DFT results

nitrogen vacancy with an added hydrogen atom near the interface of SiO₂ deposited on the polar faces of GaN, Ga-face GaN(0001)/SiO₂, interface no. 1, 1.3 Å on the GaN side | HISS (remark: one site in one model; shallow levels aren't counted; the passivant doesn't stay bonded at the defect; includes a wider rearrangement of the stack; its depth differs with its charge) | stable charge state at the VBM of GaN 4 e | stable charge q at the GaN conduction-band edge Fermi level position 0.00 e
near-interface N dangling bond back-bonded to two Si for Si₃N₄ on polar GaN faces, amorphous Si₃N₄ on GaN(000-1) (N face), interface no. 2, 1.8 Å from the interface into the Si₃N₄ | DFT-HSE06 (remark: one site in one model; shallow levels aren't counted) | stable charge state at the VBM of GaN 0.00 e | stable charge q at the GaN conduction-band edge Fermi level position -1 e
F on N's site with added H near the interface of Al2O3 on GaN(0001), Ga-face GaN(0001)/Al₂O₃, interface no. 1, 0.4 Å on the GaN side | DFT-HSE06 (remark: one site in one model; shallow levels aren't counted; includes a wider rearrangement of the stack) | stable charge state at the VBM of GaN 3 e | stable charge q at the GaN conduction-band edge Fermi level position -1 e
•N≡Ga3 dangling bond with an added F, near the interface of HfO₂ on GaN(0001), N-face GaN(000-1)/HfO₂, interface no. 2, 1.2 Å on the GaN side | TASK (remark: one site in one model; shallow levels aren't counted; a lower structure may be missing; the passivant doesn't stay bonded at the defect; the defect moves or rebonds away from this site; its depth differs with its charge) | stable charge state at the VBM of GaN -1 e | stable charge q at the GaN conduction-band edge Fermi level position -2 e